Simulation summary

Formula	Space group	Method	Lowest q = 0 optical phonon frequency ν_opt (minus sign if imaginary) [cm-1]
RbBr2	I4/mmm	optB88-vdW	22.20